Simulation summary

## B4NPAs2 (space group #25), at 4.5 GPa
PBE+D3(BJ) results
lattice constant b: 6.191 Å
density: 3.788 g/cm³
mean distance to the nearest neighbour: 1.716 Å
change in volume: -11.54 %

## TaTi2HfO8 (space group #44), keeping the HfTi2VO8 lattice
WC results
magnetic moment: 0.1 μB/atom

## Ni6PtFe (space group #63), (010) biaxial strain, ε = +0.75%
rVV10 results
calculated band gap: 0.0 eV

## ZnSiSe3 (space group #8), at 0.5 GPa
rVV10 results
volume: 24 Å³/atom

## MgTe3 (space group #113)
DFT-r2SCAN results
lowest optical phonon at the zone centre (negative if imaginary): 31.77 cm⁻¹

## alpha-cristobalite AlPO4
DFT-PBEsol results
remark: doubtful: it includes the strain energy of another functional's geometry
energy relative to the P3121 structure: -0.39 meV/atom

## Ni2PtFe9 (space group #123), at 15 GPa
EAM (force field) results
remark: doubtful: it relaxed to a cell whose proportions differ from the given one's by over 8%
volume: 11 Å³/atom

## ordered Ge0.5Si0.5O2 (space group #71)
DFT-PBEsol results
volume: 9 Å³/atom